Crystal	Space group	System	Functional	Result
WZr3S2Se6	P3m1	on the lattice of WMo3S2Se6	rVV10	mean distance to the closest neighbouring atom 2.596 Å; mean Zr-site bond distance (CN = 6) 2.641 Å
VOS	Pmn21	on the lattice of TaOS	PBEsol	mean distance to the closest neighbouring atom 1.961 Å; mean V-site bond distance (CN = 6) 2.256 Å
TaMo3Se8	P-6m2	+1.6% biaxial strain in the (0001) plane, other dimensions held	PBE+D3(BJ)	mean distance to the closest neighbouring atom 2.557 Å; shortest Se–neighbor distance in the first coordination shell 2.547 Å; maximum distance from Se to its first-shell neighbors 2.585 Å
Ge2C3	R-3m	on the lattice of Si2C3	rVV10	mean distance to the closest neighbouring atom 1.759 Å; average distance from the Ge site to its first coordination shell 2.029 Å
ordered In0.125Ga0.875Se	P3m1	+3.6% shear strain between [1-100] and [0001]	r²SCAN+D3(BJ)	mean distance to the closest neighbouring atom 2.467 Å; shortest In–neighbor distance in the first coordination shell 2.591 Å; maximum distance from In to its first-shell neighbors 2.606 Å
VWSi4	Cmmm	+1% uniaxial strain along [100], other dimensions held	r2SCAN	mean distance to the closest neighbouring atom 2.568 Å; shortest V–neighbor distance in the first coordination shell 2.575 Å; maximum distance from V to its first-shell neighbors 2.616 Å
Lu2Ni12P7	P-6	+4.5% biaxial strain in the (0001) plane, other dimensions held	PBEsol	mean distance to the closest neighbouring atom 2.338 Å; shortest Lu–neighbor distance in the first coordination shell 2.889 Å; maximum distance from Lu to its first-shell neighbors 3.323 Å
Al2S3	Cc	on the lattice of Al2Se3	PBEsol	mean distance to the closest neighbouring atom 2.251 Å; average distance from the S site to its first coordination shell 2.306 Å
MnRhSb6	C2/m	on the lattice of MnCoSb6	PBEsol	mean distance to the closest neighbouring atom 2.542 Å; mean Rh-site bond distance (CN = 6) 2.576 Å
ordered Hf0.125Zr0.875N	I4/mmm	+2% uniaxial strain along [100], other dimensions held	PBE	mean distance to the closest neighbouring atom 2.286 Å; shortest Zr–neighbor distance in the first coordination shell 2.288 Å; maximum distance from Zr to its first-shell neighbors 2.339 Å
AlIn2GaO6	R3	on the lattice of ScIn2GaO6	PBE	mean distance to the closest neighbouring atom 2.046 Å; mean Al-site bond distance (CN = 6) 2.016 Å
Ba2ZrTiO6	P4/mmm	+3% uniaxial strain along [110], other dimensions held	PBEsol	mean distance to the closest neighbouring atom 2.193 Å; shortest Ti–neighbor distance in the first coordination shell 1.970 Å; maximum distance from Ti to its first-shell neighbors 2.051 Å
Ta2Al3C4	P63/mmc	on the lattice of Zr2Al3C4	r2SCAN	mean distance to the closest neighbouring atom 2.091 Å; mean Ta-site bond distance (CN = 6) 2.375 Å
YRe2SiC	Cmcm	+2% biaxial strain in the (001) plane, other dimensions held	PBE	mean distance to the closest neighbouring atom 2.236 Å; shortest Si–neighbor distance in the first coordination shell 2.506 Å; maximum distance from Si to its first-shell neighbors 2.528 Å
3R-NbSe2	R3m	-4.5% biaxial strain in the (0001) plane, other dimensions held	PBE+D3(BJ)	mean distance to the closest neighbouring atom 2.559 Å; shortest Nb–neighbor distance in the first coordination shell 2.557 Å; maximum distance from Nb to its first-shell neighbors 2.561 Å
HfVO4	R-3m	on the lattice of HfSnO4	r2SCAN	mean distance to the closest neighbouring atom 2.167 Å; mean V-site bond distance (CN = 8) 2.156 Å
ZnTeO4	-	sheet, on the lattice of ZnWO4	PBEsol	mean distance to the closest neighbouring atom 1.890 Å; thickness d from the bottommost to the topmost atom 4.493 Å; mean Te-site bond distance (CN = 4) 1.896 Å
Fe2RuNi2	I4mm	on the lattice of Fe2CoNi2	PBEsol	mean distance to the closest neighbouring atom 2.450 Å; mean Ru-site bond distance (CN = 12) 2.509 Å
K2AgSbBr6	Fm-3m	on the lattice of K2AgSbCl6	r2SCAN	mean distance to the closest neighbouring atom 2.843 Å; mean Br-site bond distance (CN = 2) 2.644 Å
SbBN2	R3m	on the lattice of AlBN2	r2SCAN	mean distance to the closest neighbouring atom 1.593 Å; mean Sb-site bond distance (CN = 4) 1.976 Å
MgZrTa2O8	Cm	on the lattice of CdZrTa2O8	PBE	mean distance to the closest neighbouring atom 1.965 Å; mean Mg-site bond distance (CN = 7) 2.359 Å
ZrVCl6	Fm-3m	on the lattice of ZrTaCl6	PBEsol	mean distance to the closest neighbouring atom 2.422 Å; mean V-site bond distance (CN = 6) 2.417 Å
InAlPAs	P3m1	+4.5% uniaxial strain along [11-20], other dimensions held	PBE	mean distance to the closest neighbouring atom 2.520 Å; shortest Al–neighbor distance in the first coordination shell 2.486 Å; maximum distance from Al to its first-shell neighbors 2.537 Å
In5Al2N7	C2	+1.6% biaxial strain in the (001) plane, other dimensions held	PBEsol	mean distance to the closest neighbouring atom 2.028 Å; shortest In–neighbor distance in the first coordination shell 2.160 Å; maximum distance from In to its first-shell neighbors 2.206 Å